(N_O + H) near the a-SiO₂/a-InGaZnO₄ interface (model 2), 6.4 Å into the amorphous InGaZnO4 from interface 1 / TASK (remark: one site in one model; a metastable level in HSE06; the defect moves or rebonds away from this site; an unsure charge correction; its depth differs with its charge; the same calculation in HSE06 missed its lab check) / trap energy ET − EV for the +4/+2 transition, with respect to the a-InGaZnO₄ valence band: 1.03 eV